compound & space group & theory & remark & E$_{form}$ [eV per atom] \\
\hline
As4 Hf2 Ni4 Zr1 & I$\bar{4}$2m & PBEsol & - & -0.72 \\
HfSnS2Te2 & P2/m & rev-vdW-DF2 & - & -0.70 \\
Au4Al & P213 & HSE06 & doubtful: it includes the strain energy of another functional's geometry & -0.23 \\
TaNb3O8 & Immm & HSE06 & doubtful: it includes the strain energy of another functional's geometry & -2.62 \\
O6 U1 V2 & C2/m & PBEsol & - & -2.74 \\
Al1 Au2 Ba6 & Fmmm & r2SCAN & - & -0.41 \\
Cu3 Ni1 Ru2 W2 & Fmmm & GAM & - & 0.31 \\
ordered Rb$_{0.5}$K$_{1.5}$NaAs & P3m1 & LDA & doubtful: it includes the strain energy of another functional's geometry & -0.40 \\
RuAl12 & Im-3 & HSE06 & doubtful: it includes the strain energy of another functional's geometry & -0.22 \\
Li2PdBr6 & P-31m & SevenNet-l3i5+D3(BJ) (machine-learned potential) & - & -1.04 \\
Cd1 Pb4 Se2 Te3 & Cm & revTPSS & doubtful: it includes the strain energy of another functional's geometry & -0.42 \\
TiNbO4 & I41md & LDA & doubtful: it includes the strain energy of another functional's geometry & -3.23 \\